Simulation summary

| crystal | space group | method | shear modulus (isotropic average) [GPa] | isotropic modulus of elasticity E [GPa] | effective isotropic Poisson ratio | C11 [GPa] | C12 [GPa] | C13 [GPa] | lab value |
|---|---|---|---|---|---|---|---|---|---|
| rhombohedral bismuth(III) selenide | R-3m | rev-vdW-DF2 | 21.5 | 53.4 | 0.243 | 81.7 | 22.7 | 21.5 | Bi2Se3 (R-3m): Young's modulus 110.2 GPa (Se-deficient, Bi-rich, c-axis-oriented film on InP(111), nanoindentation) |